We ran r²SCAN on ScHf3Zr3N8 in R-3m and found that its maximum ρλ over the transport axes is 17.2 ×10⁻¹⁶ Ω m². When tetragonal cerium dicarbide in I4/mmm is calculated with r²SCAN, the elastic modulus c11 is 147 GPa, the elastic modulus c12 is 70.9 GPa, the elastic modulus c13 is -9.1 GPa, the elastic modulus c33 is 351 GPa, the elastic modulus c44 is 11.9 GPa and the elastic modulus c66 is 70.9 GPa. When TmRuSi in Pnma is calculated with r²SCAN, the Tm 5d orbital occupancy per atom is 2.1, the centroid of the occupied Tm 5d PDOS (E_F = 0) is -2.55 eV, the Ru 4d orbital occupancy per atom is 7.5, the centroid of the occupied Ru 4d PDOS (E_F = 0) is -2.31 eV, the Si 3p orbital occupancy per atom is 2.8 and the centroid of the occupied Si 3p PDOS (E_F = 0) is -3.29 eV. When YbPdGa2 in Cmcm is calculated with r²SCAN, the Yb-5d N(E_F) per eV per Yb atom is 0.51, the Yb-4f N(E_F) per eV per Yb atom is 1.72, the Pd-4d N(E_F) per eV per Pd atom is 0.22, the Ga-4s N(E_F) per eV per Ga atom is 0.054 and the Ga-4p N(E_F) per eV per Ga atom is 0.49. When ErSbO4 in P21/c is calculated with r²SCAN, the heat of formation is -2.66 eV atom⁻¹. When CsFeF4 in Pmma is calculated with r2SCAN+U, the heat of formation is -2.85 eV atom⁻¹. When Ta2RhPt in I4/mmm is calculated with r²SCAN, the average imaginary part of the interband relative permittivity (800–2500 nm) is 19. We ran r²SCAN on TaCoAs in P-62m and found that its Ta-5d N(E_F) per eV per Ta atom is 0.98, its Co-3d N(E_F) per eV per Co atom is 0.92, its As-4s N(E_F) per eV per As atom is 0.028 and its As-4p N(E_F) per eV per As atom is 0.061. We ran r2SCAN+U on Sr9Ni7O21 in P1 and found that its energy separation to the next valence band of the same spin is 0.01 eV and its energy distance to the opposite-spin VBM is 0.01 eV. When Li3Mg2NpS6 in C2/m is calculated with r²SCAN, the heat of formation is -1.58 eV atom⁻¹. We ran r²SCAN on TaV4W5 in P4/mmm and found that its colour parameter L* is 79, its a* coordinate in CIELAB color space is 1, its b* coordinate in CIELAB colour space is 1 and its chroma (C*_ab) is 1. We ran r2SCAN+U+rVV10 on MgCrSnCl6 in Cc and found that its Cr 3d orbital occupancy per atom is 4.6, its chromium 3d band centre (filled states only, valence band top at zero) is -2.00 eV, its Sn 5s orbital occupancy per atom is 1.9, its tin 5s band centre (filled states only, valence band top at zero) is -5.60 eV, its Sn 5p orbital occupancy per atom is 1.3 and its Cl 3p orbital occupancy per atom is 5.6.